Task: estimate the HLE17 result for a sheet of AlCl3 (R-3) (1 layer).
Answer: electron affinity 3.44 eV

Q: What does DFT-r2SCAN give for AlAuCaSr (010) (No. 38) (film thickness 8.7 Å)?
A: The mean distance to the nearest neighbour is 2.825 Å, the distance between the film's outermost nuclei is 6.732 Å and the shortest distance between two atoms is 2.484 Å.

Task: estimate the DFT-PBEsol result for chlorine at the tellurium position in Pd5ScTe (No. 123) (1 of 4 replaced).
Answer: density of states within about 0.4 eV of the Fermi level 0.383 states/eV per atom

Task: estimate the DFT-PBEsol result for Cl substituting for S (site 1 of 5) in NaPS3 (P21/m) (1 in 24) (remark: doubtful).
Answer: theoretical widest gap near the Fermi level 0.813 eV

Q: What does r2SCAN+D3(BJ) give for the (11-20) surface of Y3Sb2S (P-3m1) (12.5 Å film)?
A: The density of states within about 0.2 eV of the Fermi level is 0.329 states/eV per atom.

Q: What does HSE03 give for a slab model of the (110) surface of InZnBa2 (roughly 14 Å in thickness, outermost Ba sites occupied by Ca)?
A: The work function is 3.18 eV.

Task: estimate the PBEsol+DMFT result for Pt2CoFe5 (No. 139).
Answer: largest lasting moment of a d shell in the paramagnet 2.042 μB and largest instantaneous moment of a d shell 2.521 μB

Task: estimate the DFT-r2SCAN result for Cu2SrAs2 (100) (No. 129) (film thickness 4.2 Å).
Answer: work function 3.86 eV

Q: What does DFT-r2SCAN give for neutral interstitial tellurium in HfTe (No. 187) (36-atom simulation cell, Te-rich chemical potentials)?
A: The formation energy is 5.20 eV.

Q: What does OFR2 give for WYO4 (No. 15)?
A: The density of states within about 0.4 eV of the Fermi level is 0.459 states/eV per atom.

Q: What does DFT-PBEsol give for a neutral tin vacancy (4-fold site) in ZnSnO2 (No. 2) (periodic cell with 32 atoms)?
A: The theoretical widest gap near the Fermi level is 0.733 eV and the theoretical gap between filled and empty levels is 0.733 eV.

Task: estimate the SOGGA result for a neutral palladium antisite on the copper site (next to 2 Cu and 10 Pd) in Cu3Pd13 (No. 38) (32-atom simulation cell, Pd-rich chemical potentials) (remark: doubtful: it includes the strain energy of another functional's geometry).
Answer: formation energy -0.02 eV

Q: What does DFT (LDA) give for the (001) surface of Ru5Pt4 (I4/mmm) (5.7 Å film)?
A: The density of states within about 0.2 eV of the Fermi level is 1.214 states/eV per atom.

Task: estimate the DFT (LDA) result for the (110) surface of beta-TaNO (P21/c) (3.5 Å film).
Answer: ionization energy 5.90 eV

Task: estimate the r2SCAN+D3(BJ) result for a two-dimensional crystal of MoWS2Se2 (No. 10) (2 layers thick).
Answer: electron affinity 3.69 eV

Task: estimate the PBEsol+SOC result for Al5Cr2V2 (No. 71).
Answer: density of states within about 0.4 eV of the Fermi level 0.869 states/eV per atom, largest spin moment on one atom 1.125 μB and largest orbital moment on one atom, in size 0.003 μB